DFT results

| compound | symmetry | case | expt. | functional | remark | result |
|---|---|---|---|---|---|---|
| ZnCo2Mn | Fm-3m | - | - | r²SCAN | - | C12 115.6 GPa; C44 134.6 GPa; maximum spin magnetic moment on a single atom 3.173 Bohr magnetons; νH 0.270 |
| GaCu2Mn | Fm-3m | initial symmetry I4/mmm | - | r²SCAN | - | C12 122.1 GPa; C44 94.11 GPa; maximum spin magnetic moment on a single atom 3.884 Bohr magnetons; total energy with respect to the Fm-3m structure 0.65 meV/atom; νH 0.366 |
| MnCoSe2 | P-4m2 | - | - | rVV10 | doubtful | C12 26.26 GPa; C13 16.63 GPa; C33 36.50 GPa; C44 10.95 GPa; maximum spin magnetic moment on a single atom 2.603 Bohr magnetons; νH 0.255 |
| ZnAuNi2 | P4/mmm | - | - | r²SCAN | - | C12 141.8 GPa; C13 155.2 GPa; C33 225.6 GPa; C44 105.5 GPa; maximum spin magnetic moment on a single atom 0.385 Bohr magnetons; νH 0.331 |
| CrOF2 | P4/mmm | - | - | GGA-PBEsol | not the ground state | C12 17.89 GPa; C13 33.75 GPa; C44 50.87 GPa; maximum spin magnetic moment on a single atom 1.980 Bohr magnetons; νH 0.273; isotropic aggregate VP 8.553 km s⁻¹ |
| Rh2MnMg | Fm-3m | in the MgTaRh2 lattice | - | GGA-PBEsol | - | C12 82.66 GPa; C44 74.84 GPa; maximum spin magnetic moment on a single atom 3.531 Bohr magnetons; νH 0.286; isotropic aggregate VP 4.640 km s⁻¹; vt (polycrystal) 2.541 km s⁻¹ |
| Rh2CoPb | I4/mmm | - | - | DFT-LDA | - | C12 179.0 GPa; C13 190.8 GPa; C33 286.7 GPa; C44 91.41 GPa; maximum spin magnetic moment on a single atom 1.626 Bohr magnetons; MCA energy (positive for easy-axis anisotropy) -0.084 meV/atom |
| AlPdNi2 | P4/mmm | - | - | r²SCAN | - | C12 168.4 GPa; C13 154.8 GPa; C33 266.0 GPa; C44 128.0 GPa; maximum spin magnetic moment on a single atom 0.435 Bohr magnetons; νH 0.303 |
| TiMnSb2 | P-3m1 | - | - | r²SCAN | - | C12 48.45 GPa; C13 53.47 GPa; C33 109.1 GPa; C44 70.70 GPa; maximum spin magnetic moment on a single atom 4.020 Bohr magnetons; νH 0.249 |
| MgMnCuPt | F-43m | - | - | r²SCAN | not the ground state | C12 113.4 GPa; C44 83.25 GPa; maximum spin magnetic moment on a single atom 4.130 Bohr magnetons; νH 0.362 |
| Ni2CaGeSi | P4/nmm | - | - | HISS | doubtful | C12 46.02 GPa |
| CrRuIr2 | P4/mmm | on the lattice of NbRuIr2 | - | r²SCAN | doubtful | C12 116.5 GPa; C13 117.2 GPa; C33 340.1 GPa; C44 176.3 GPa; maximum spin magnetic moment on a single atom 2.898 Bohr magnetons; νH 0.191 |
| ReFe2Al | F-43m | on the lattice of MnFe2Al | - | r²SCAN | - | C12 194.2 GPa; C44 134.0 GPa; maximum spin magnetic moment on a single atom 2.481 Bohr magnetons; νH 0.347 |
| Co2RhFe | P4/mmm | - | - | GGA-PBEsol | - | C12 151.6 GPa; C13 132.9 GPa; C33 253.1 GPa; C44 143.7 GPa; maximum spin magnetic moment on a single atom 2.518 Bohr magnetons; νH 0.259 |
| La2PtAuGa4Al8 | I4/mmm | - | - | r²SCAN | doubtful | C12 65.44 GPa |
| PbCo2Fe | Fm-3m | - | - | GGA-PBEsol | - | C12 150.0 GPa; C44 53.93 GPa; maximum spin magnetic moment on a single atom 2.947 Bohr magnetons; νH 0.401; isotropic aggregate VP 4.219 km s⁻¹; vt (polycrystal) 1.715 km s⁻¹ |
| CrSeS | P3m1 | - | - | r2SCAN+rVV10 | - | C12 38.10 GPa; C13 30.23 GPa; C33 47.36 GPa; C44 16.55 GPa; maximum spin magnetic moment on a single atom 2.761 Bohr magnetons; νH 0.284 |
| Mn2MgC | R3m | - | - | r²SCAN | - | C12 75.27 GPa; C13 31.32 GPa; C33 197.7 GPa; C44 62.78 GPa; maximum spin magnetic moment on a single atom 2.609 Bohr magnetons; νH 0.203 |
| BiCoRh2 | I4/mmm | - | - | GGA-PBEsol | - | C12 145.7 GPa; C13 159.4 GPa; C33 275.7 GPa; C44 76.18 GPa; maximum spin magnetic moment on a single atom 1.641 Bohr magnetons; MCA energy (positive for easy-axis anisotropy) 0.170 meV/atom |
| SnAlFe | I4mm | in the FeAlGe lattice | - | GGA-PBEsol | - | C12 237.7 GPa; C13 206.7 GPa; C33 414.6 GPa; C44 153.8 GPa; maximum spin magnetic moment on a single atom 0.888 Bohr magnetons; νH 0.345 |
| SnAuCo2 | P4/mmm | - | - | GGA-PBEsol | - | C12 105.7 GPa; C13 162.7 GPa; C33 224.2 GPa; C44 113.0 GPa; maximum spin magnetic moment on a single atom 0.653 Bohr magnetons; νH 0.319 |
| ErNiSb | F-43m | on the lattice of ErNiBi | - | r²SCAN | - | C12 29.59 GPa; C44 44.28 GPa; maximum spin magnetic moment on a single atom 2.929 Bohr magnetons; νH 0.213; isotropic aggregate VP 4.017 km s⁻¹; vt (polycrystal) 2.425 km s⁻¹ |
| Co2TiZr | Fm-3m | - | - | N12 | - | C12 125.9 GPa; C44 30.46 GPa; maximum spin magnetic moment on a single atom 0.647 Bohr magnetons; νH 0.400; isotropic aggregate VP 5.049 km s⁻¹; vt (polycrystal) 2.063 km s⁻¹ |
| uranium monobismuthide (UBi) | Pm-3m | - | UBi (Fm-3m): ordered moment 3 μB (for U, neutron diffraction) | r²SCAN | - | C12 57.96 GPa; C44 25.83 GPa; maximum spin magnetic moment on a single atom 2.823 Bohr magnetons; νH 0.357; isotropic aggregate VP 2.752 km s⁻¹; vt (polycrystal) 1.296 km s⁻¹ |